Relaxed structures from a DFT study of one Ar atom on free-standing monolayer 1H-WSe2 with two Se vacancies, one in each face and as close as they can be

They can include metastable forms, forms that only their symmetry keeps from distorting, and reference structures, such as a clean host or a free molecule. Many lattices were held, and may come from another functional. Learned potentials proposed many of the starting structures, and made any amorphous part.

A sheet (1 Ar, 52 Se and 27 W atoms), relaxed in r2SCAN+rVV10:
80
Lattice="14.869 8.5846 0 -14.869 8.5846 0 0 0 17" pbc="T T F"
Se -1.596 2.728 5.602
Se 1.596 2.728 5.602
Se -4.941 2.853 5.595
Se 4.941 2.853 5.595
Se -9.947 5.743 5.597
Se -6.615 5.726 5.599
Se -3.291 5.686 5.597
Se 0 5.684 5.597
Se 3.291 5.686 5.597
Se 6.615 5.726 5.599
Se 9.947 5.743 5.598
Se -11.709 8.603 5.602
Se -8.299 8.592 5.597
Se -4.956 8.585 5.602
Se -1.651 8.578 5.599
Se 1.651 8.577 5.599
Se 4.957 8.585 5.601
Se 8.3 8.591 5.598
Se 11.709 8.602 5.602
Se -6.603 11.45 5.599
Se -3.279 11.476 5.598
Se 0 11.464 5.595
Se 3.279 11.476 5.597
Se 6.603 11.45 5.599
Se -1.564 14.423 5.603
Se 1.565 14.423 5.602
W -1.397 0.807 7.252
W 1.397 0.807 7.251
W -6.604 3.813 7.256
W -3.276 3.763 7.255
W 0 3.751 7.254
W 3.276 3.763 7.255
W 6.604 3.813 7.256
W -11.621 6.709 7.254
W -8.283 6.683 7.255
W -4.947 6.664 7.256
W -1.647 6.655 7.256
W 1.647 6.654 7.255
W 4.948 6.664 7.256
W 8.283 6.683 7.256
W 11.621 6.709 7.254
W -9.973 9.54 7.255
W -6.624 9.537 7.256
W 0 9.543 7.256
W 6.624 9.537 7.256
W 9.973 9.54 7.255
W -3.297 9.552 7.256
W 3.298 9.552 7.256
W -4.94 12.416 7.256
W 4.94 12.416 7.255
W -1.621 12.451 7.255
W 1.621 12.451 7.255
W 0 15.556 7.252
Se -1.595 2.726 8.905
Se 1.595 2.725 8.905
Se -4.94 2.852 8.915
Se 4.94 2.852 8.915
Se -9.948 5.743 8.913
Se -6.615 5.726 8.913
Se -3.29 5.685 8.913
Se 0 5.682 8.913
Se 3.29 5.685 8.913
Se 6.615 5.726 8.913
Se 9.948 5.743 8.913
Se -11.711 8.603 8.904
Se -8.301 8.592 8.913
Se -4.956 8.585 8.911
Se -1.651 8.578 8.913
Se 1.651 8.577 8.913
Se 4.956 8.585 8.91
Se 8.301 8.592 8.913
Se 11.712 8.603 8.905
Se -6.603 11.45 8.913
Se -3.278 11.477 8.914
Se 0 11.465 8.915
Se 3.279 11.477 8.913
Se 6.603 11.451 8.913
Se -1.563 14.425 8.905
Se 1.563 14.425 8.905
Ar -0.002 0.026 11.405
